Calculations on GaAl(H2S)BrCl5·H2O (P1, no. 1) (gap: G0W0) with G0W0 from r²SCAN yield a theoretical minimum direct G0W0 band gap without excitonic effects of 7.19 eV.

Calculations on InAu2Na3O4 (I222, no. 23) (gap: G0W0) with G0W0 from r²SCAN yield a theoretical minimum direct G0W0 band gap without excitonic effects of 2.98 eV.

With G0W0 from r²SCAN, we obtain for BF13SeOC2 (P1, no. 1) (gap: G0W0) a theoretical minimum direct G0W0 band gap without excitonic effects of 9.88 eV.

Calculations on SiO4S (P21/c, no. 14) (gap: G0W0) with G0W0 from r²SCAN yield a theoretical minimum direct G0W0 band gap without excitonic effects of 9.09 eV.